Simulation summary

When an O atom (bonded to 1 In, 1 Ga and 2 Zn; 3.95 Å from the defect) at an O vacancy (charge +2; the missing O was bonded to 2 Ga and 2 Zn; nearest metals Ga at 2.1 Å, Zn at 2.2 Å, Zn at 2.5 Å, Ga at 2.6 Å and Ga at 3.4 Å) in amorphous multicomponent oxide with In, Ga and Zn cations in a mole ratio of 1:2:1 is calculated with r²SCAN (remark: such values missed their lab check; a learned potential made the glass), the C_Q(¹⁷O) is 1.69 MHz and the quadrupolar asymmetry parameter ηQ is 0.74.
When an O atom (bonded to 4 Zn; 3.64 Å from the defect) at an O vacancy holding two H (charge +2; as one H on metal and a hydroxyl; the missing O was bonded to 2 Ga and 1 Zn; nearest metals Ga at 1.8 Å, Ga at 1.9 Å, Zn at 2.6 Å, Zn at 3.2 Å and Ga at 3.4 Å) in amorphous multicomponent oxide with In, Ga and Zn cations in a mole ratio of 1:3:6 is calculated with r²SCAN (remark: such values missed their lab check; a learned potential made the glass), the C_Q(¹⁷O) is 2.00 MHz and the quadrupolar asymmetry parameter ηQ is 0.60.
We ran r²SCAN on an O atom (bonded to 2 In and 1 Ga at 1.81 to 2.13 Å) in amorphous multicomponent oxide with In, Ga and Zn cations in a mole ratio of 1:1:2 (undefected host, quenched structure no. 7) (remark: such values missed their lab check; a learned potential made the glass) and found that its C_Q(¹⁷O) is 4.36 MHz and its quadrupolar asymmetry parameter ηQ is 0.68.
We ran HSE06 on r²SCAN geometries on an O atom (bonded to 1 Ga and 3 Zn; 3.27 Å from the defect) at interstitial H (charge -1; as a hydroxyl; nearest metals Zn at 2.2 Å, Zn at 2.4 Å, Zn at 2.5 Å, Zn at 2.6 Å and Zn at 2.7 Å) in a-Ga-Zn-O (cation ratio Ga:Zn = 1:2) (remark: such values missed their lab check; a learned potential made the glass; metals trap two of the electrons, and in HSE06 such forms are almost never as stable as charge +1; includes a lasting rearrangement of the glass) and found that its C_Q(¹⁷O) is -2.41 MHz.
We ran LAK on r²SCAN geometries on an O atom (bonded to 1 Ga and 3 Zn; 3.23 Å from the defect) at an O vacancy (charge +2; the missing O was bonded to 4 Zn; nearest metals Zn at 1.6 Å, Zn at 1.9 Å, Zn at 2.2 Å, Zn at 2.5 Å and Zn at 3.1 Å) in amorphous Ga-Zn oxide (Ga:Zn = 1:5) (remark: such values missed their lab check; a learned potential made the glass; includes a lasting rearrangement of the glass) and found that its C_Q(¹⁷O) is -1.62 MHz.
We ran r²SCAN on an O atom (bonded to 2 In and 1 Ga; 3.12 Å from the defect) at an O vacancy holding two H (charge +2; as one H on metal and a hydroxyl; the missing O was bonded to 3 In and 1 Ga; nearest metals Ga at 1.8 Å, In at 2.2 Å, In at 2.5 Å, In at 2.8 Å and In at 3.6 Å) in amorphous In-Ga-Zn oxide (In:Ga:Zn = 10:1:1) (remark: such values missed their lab check; a learned potential made the glass; includes a lasting rearrangement of the glass) and found that its C_Q(¹⁷O) is 4.78 MHz and its quadrupolar asymmetry parameter ηQ is 0.06.
When an O atom (bonded to 3 In; to 3 In and 1 Zn without the defect; 2.60 Å from the defect) at an O vacancy (charge 0; the missing O was bonded to 1 In and 2 Zn; nearest metals In at 1.2 Å, Zn at 1.8 Å, Zn at 1.8 Å, In at 3.4 Å and Zn at 3.5 Å) in amorphous In-Zn oxide (In:Zn = 1:1) is calculated with LAK on r²SCAN geometries (remark: such values missed their lab check; a learned potential made the glass), the C_Q(¹⁷O) is 4.30 MHz.
When an O atom (bonded to 2 In and 1 Ga at 1.87 to 2.13 Å) in amorphous multicomponent oxide with In, Ga and Zn cations in a mole ratio of 3:2:1 (undefected host, quenched structure no. 3) is calculated with r²SCAN (remark: such values missed their lab check; a learned potential made the glass), the C_Q(¹⁷O) is 5.99 MHz and the quadrupolar asymmetry parameter ηQ is 0.05.
We ran HSE06 on r²SCAN geometries on an O atom (bonded to 3 In and 1 Zn; 3.07 Å from the defect) at an O vacancy holding two H (charge 0; as two H on metals; the missing O was bonded to 3 In; nearest metals In at 1.8 Å, In at 2.3 Å, In at 2.4 Å, In at 3.1 Å and In at 3.3 Å) in a-In-Zn-O (cation ratio In:Zn = 5:1) (remark: such values missed their lab check; a learned potential made the glass) and found that its C_Q(¹⁷O) is 1.37 MHz.
We ran HSE06 on r²SCAN geometries on an O atom (bonded to 1 Ga and 2 Zn; 3.76 Å from the defect) at interstitial H (charge +1; as a hydroxyl; nearest metals Ga at 2.4 Å, Zn at 2.7 Å, Ga at 2.8 Å, Zn at 2.8 Å and Ga at 3.4 Å) in a-Ga-Zn-O (cation ratio Ga:Zn = 1:1) (remark: such values missed their lab check; a learned potential made the glass) and found that its C_Q(¹⁷O) is 5.26 MHz.
When an O atom (bonded to 2 In and 1 Zn; 4.00 Å from the defect) at interstitial H (charge +1; as a hydroxyl; nearest metals Ga at 2.4 Å, Ga at 2.6 Å, In at 2.8 Å, In at 3.1 Å and Zn at 3.3 Å) in a-InGaZnO4 (low density, 5.24 g/cc) is calculated with HSE06 on r²SCAN geometries (remark: such values missed their lab check; a learned potential made the glass; includes a lasting rearrangement of the glass), the C_Q(¹⁷O) is 5.63 MHz.
When an O atom (bonded to 1 In, 2 Ga and 1 Zn; 3.97 Å from the defect) at interstitial H (charge -1; as a hydroxyl; nearest metals Zn at 2.4 Å, Ga at 2.4 Å, In at 2.7 Å, Zn at 2.8 Å and Zn at 2.8 Å) in amorphous In-Ga-Zn oxide (In:Ga:Zn = 1:3:2) is calculated with r²SCAN (remark: such values missed their lab check; a learned potential made the glass; metals trap two of the electrons, and in HSE06 such forms are almost never as stable as charge +1), the C_Q(¹⁷O) is -2.05 MHz and the quadrupolar asymmetry parameter ηQ is 0.39.
We ran r²SCAN on an O atom (bonded to 2 In and 1 Ga at 1.89 to 2.11 Å) in amorphous In-Ga oxide (In:Ga = 3:1) (defect-free, quenched sample 8) (remark: such values missed their lab check; a learned potential made the glass) and found that its C_Q(¹⁷O) is 4.24 MHz and its quadrupolar asymmetry parameter ηQ is 0.06.
When an O atom (bonded to 3 Ga at 1.84 to 2.08 Å) (the higher in coupling of 2 such) in a-In-Ga-O (cation ratio In:Ga = 1:5) (undefected host, quenched structure no. 8) is calculated with HSE06 on r²SCAN geometries (remark: such values missed their lab check; a learned potential made the glass), the C_Q(¹⁷O) is 5.22 MHz.
We ran LAK on r²SCAN geometries on an O atom (bonded to 3 Ga; 2.92 Å from the defect) at an O vacancy (charge +2; the missing O was bonded to 1 In and 2 Ga; nearest metals Ga at 2.4 Å, In at 2.5 Å, Ga at 2.5 Å, In at 3.1 Å and Ga at 3.6 Å) in a-In-Ga-O (cation ratio In:Ga = 1:2) (remark: such values missed their lab check; a learned potential made the glass; includes a lasting rearrangement of the glass) and found that its C_Q(¹⁷O) is 4.24 MHz.
When an O atom (bonded to 3 In and 1 Ga; 2.47 Å from the defect) at an O vacancy with one H 2.6 Å away (charge -1; as H on metal; the missing O was bonded to 2 In and 1 Ga; the metals nearest to the vacant site are In at 1.4 Å, In at 1.9 Å, Ga at 2.2 Å, In at 3.4 Å and In at 3.4 Å) in a-In-Ga-O (cation ratio In:Ga = 2:1) is calculated with HSE06 on r²SCAN geometries (remark: such values missed their lab check; a learned potential made the glass; metals trap two of the electrons, and in HSE06 such forms are almost never as stable as charge +1; the sign means little, as η is near 1), the C_Q(¹⁷O) is -1.65 MHz.